DFT (PBEsol) predicts that ordered Cs0.75K0.25Cl0.5I0.5 (#139) has an elastic Debye temperature of 117.4 K.